Computed values

bilayer with ZnPS3 on top of SnSb2Te4; r2SCAN+rVV10; binding energy 13.61 meV/Å²; spacing 3.644 Å; interface dipole -0.023 eV
interface between Sb (0001) and ThO2 (110); r2SCAN+rVV10 (remark: this method failed a lab check: a work of adhesion's change between two substrates); work of separation 0.41 J/m²; work of adhesion (at most twice the metal's surface energy) 0.41 J/m²; contact angle 69 degrees
HgCdTe2 (100) [zincblende (110)]/ZnSnSb2 (110) heterostructure, fit 2; r2SCAN+rVV10 with HSE06 band edges (remark: not checked against measurements); valence offset (film less substrate) -0.51 eV; conduction offset (film less substrate) -0.44 eV
AgInTe2 (001)/InSb (100) heterostructure, fit 2; r2SCAN+rVV10 with HSE06 band edges (remark: not checked against measurements); valence offset (film less substrate) -0.14 eV; conduction offset (film less substrate) 0.56 eV
interface between Pt (111) and LiCl (110); r2SCAN+rVV10 with HSE06 band edges; electron barrier 4.63 eV
WS2 on Sb2Te3; r2SCAN+rVV10 with HSE06 band edges; electron barrier from the lower sheet into the upper 0.677 eV
Ba3V2O8 (01-12)/cubic La2O3 (110) stack; r2SCAN+rVV10; work of separation 1.01 J/m²; shortest distance across 2.34 Å; interface dipole 0.65 eV
Mo0.25W0.75S2 on HfSSe; r2SCAN+rVV10; binding energy 15.92 meV/Å²; spacing 3.399 Å; interface dipole -0.028 eV
crystalline Hf3TiC4 on amorphous Al2O3 with 2 O/nm² between them; DFT (r2SCAN) (remark: a learned potential made the glass); work function of the parted electrode 4.655 eV; unrelaxed work of separation 3.687 J/m²
crystalline HfWN2 on ZrO2; r2SCAN with HSE06 band edges (remark: a learned potential made the glass; doubtful); hole barrier 3.583 eV
LuMg (110)/BaMg2Sb2 (0001) stack; r2SCAN+rVV10; shortest distance across 2.83 Å; interface dipole 0.73 eV
HfB12 (110)/RbNdS2 (10-14) stack; r2SCAN+rVV10 (remark: this method failed a lab check: work of separation); work of separation 1.26 J/m²
Ir (110)/trigonal La2O3 (0001) stack; r2SCAN+rVV10 (remark: this method failed a lab check: work of separation); work of separation 1.76 J/m²
Fm-3m NiO(100) on I41/a BaMoO4(001); r2SCAN+rVV10; work of separation 0.80 J/m²; shortest distance across 2.16 Å; interface dipole 0.30 eV
interface between Ag (001) and Li2O (111); r2SCAN+rVV10 (remark: this method failed a lab check: a work of adhesion's change between two substrates); work of separation 0.66 J/m²; work of adhesion (at most twice the metal's surface energy) 0.66 J/m²; contact angle 119 degrees
Ge_Si at the graded SiO2/Si(111) interface, sheet concentration of 1.95×10¹⁴ atoms/cm²; DFT (r2SCAN) (remark: energies inside the oxide are probably several eV too high; an idealized interface; this method failed its lab check); energy relative to the main interface site (in place of Si, in the interior of Si) 0.04 eV; energy relative to the main interface site (in place of Si, in the sixth atomic layer of Si) 0.04 eV; energy relative to the main interface site (in place of Si, in the third atomic layer of Si) 0.00 eV; energy relative to the main interface site (in place of Si, in the first atomic layer of Si) 0.79 eV; energy relative to the main interface site (in place of Si, in the second atomic layer of Si) 0.03 eV; energy relative to the main interface site (in place of Si, in the interior of SiO2) 3.89 eV
monoclinic HfZrO4 (001) [ferroelectric hafnia (100)]/KF (100) stack; r2SCAN+rVV10; work of separation 0.92 J/m²; shortest distance across 2.18 Å; interface dipole 2.56 eV
O-terminated diamond (100) with a Ta5Sb4 overlayer; DFT (r2SCAN); interface energy -1.81 J/m²
P3121 IrGe4(10-10) on C2221 Y3TaO7(110); r2SCAN+rVV10 (remark: this method failed a lab check: work of separation); work of separation 1.46 J/m²
interface between Sn (100) and ThO2 (110); r2SCAN+rVV10; spacing 2.75 Å
La0.5Bi0.5Sc0.5Lu0.5O3–Ba0.5Pb0.5ZrO3 heterointerface, pseudomorphic on La0.5Bi0.5Sc0.5Lu0.5O3(001); a dielectric-dependent hybrid with spin–orbit coupling; hole barrier from the first layer into the second 0.232 eV; computed first layer's gap 3.942 eV; computed second layer's gap 4.225 eV
CoPt (001)/Ba2CaWO6 (110) stack; r2SCAN+rVV10 (remark: this method failed a lab check: work of separation); work of separation 1.72 J/m²
interface between CuZn (110) and BAs (110); r2SCAN+rVV10 (remark: this method failed its lab check); work of separation 1.70 J/m²; work of adhesion (at most twice the metal's surface energy) 1.70 J/m²; contact angle 87 degrees
F-43m InAs(110) on Fdd2 Au2O3(010); r2SCAN+rVV10 with HSE06 band edges; valence offset (film less substrate) 0.67 eV; conduction offset (film less substrate) -1.54 eV
ferroelectric orthorhombic HfO2 (110)/cubic GeTe (110) heterostructure; r2SCAN+rVV10 with HSE06 band edges; valence offset (film less substrate) -3.71 eV; conduction offset (film less substrate) 2.05 eV
Nb2Se3 (10-1)/SrCu2O2 (100) stack; r2SCAN+rVV10 with HSE06 band edges (remark: this method failed a lab check: a barrier's change between two metals on one substrate); electron barrier 2.17 eV; hole barrier 0.92 eV
substitutional Ge impurity (Al or Ga site) at the Al0.25Ga0.75As/GaAs(001) interface, sheet concentration of 1.56×10¹⁴ atoms/cm²; hybrid DFT (HSE06); energy relative to the main interface site (in place of Ga, in the interior of GaAs) 0.02 eV; energy relative to the main interface site (in place of Ga, in the first atomic layer of GaAs) 0.02 eV; energy relative to the main interface site (in place of Ga, in the second atomic layer of Al0.25Ga0.75As) 0.00 eV; energy relative to the main interface site (in place of Ga, in the interior of Al0.25Ga0.75As) 0.01 eV
Ta5Si3 (110)/FeAs2 (010) stack; r2SCAN+rVV10; shortest distance across 2.43 Å; interface dipole -0.83 eV
Si (110) with a NbRh3 overlayer; r2SCAN with HSE06 band edges (remark: this method failed its lab check); electron barrier 0.64 eV; hole barrier 0.48 eV
Ag2ZnSnS4 (001)/WSe2 (0001) stack; r2SCAN+rVV10; work of separation 0.37 J/m²; shortest distance across 2.77 Å; interface dipole 0.46 eV
Pm-3m YAg(110) on P42/mnm GeO2(110); r2SCAN+rVV10 with HSE06 band edges (remark: this method failed a lab check: a barrier's change between two metals on one substrate); electron barrier 0.23 eV; hole barrier 3.52 eV
Rh(111) on SrSnO3(001) (orthorhombic perovskite structure); r2SCAN+rVV10 (remark: the interface didn't stay intact); spacing 1.45 Å